ordered W0.5Mo0.5Si2(010) (Cmmm), film 3.9 angstroms in thickness; PBE; γ_surf 2.3 J/m2